First-principles data

An In atom (bonded to 6 O; 2.76 Å from the defect) at interstitial H (charge -1; as a hydroxyl; nearest metals In at 2.5 Å, Ga at 2.6 Å, Ga at 2.7 Å, In at 2.8 Å and Ga at 2.9 Å) in InGaZnO<sub>4</sub> (amorphous) was studied in r²SCAN (remark: not checked against measurements; a learned potential made the glass; metals trap two of the electrons, and in HSE06 such forms are almost never as stable as charge +1; without the cell's charged background, about 0.2 eV higher per unit of positive charge; with the core hole its sign may differ), where its initial-state In 1s binding-energy shift (relative to its element's mean in the defect-free film) equals 0.00 eV and its initial-state In 1s binding-energy shift (relative to the same atom without the defect) equals 0.15 eV.